Calculated properties

Task: estimate the a mean-field microkinetic model on rev-vdW-DF2 (worse than guessing on published processes) result for thermal atomic layer deposition of PtSi from sequential Pt(CH₂CHCH₂)₂ and Si₃H₈ pulses on the silicon-terminated PtSi(011) surface (lattice parameters b < a < c) (doses: 10 Pa for 2 s then 100 Pa for 10 s, with 5 s purges) (remark: this model missed its lab check; growth from the precursor alone may be false; the model has no sink for the precursor's carbon, so any that stays limits growth; saturation is unsure, as dense layers rebuild the surface; no growth of PtSi, with solid C favoured; that may be false, as this functional puts deposition too far uphill; not yet steady; a gap in growth may be false, as a full layer can jam in the model).
Answer: net growth per cycle of platinum at a deposition temperature of 200 °C 0.014 atoms/nm², net growth per cycle of silicon at a deposition temperature of 200 °C 0.014 atoms/nm², net growth per cycle of platinum at a deposition temperature of 400 °C 0.048 atoms/nm² and net growth per cycle of silicon at a deposition temperature of 400 °C 0.048 atoms/nm²